Ag$_4$HfSe$_4$ (#121) by r2SCAN and r2SCAN+rVV10 → static permittivity 8.8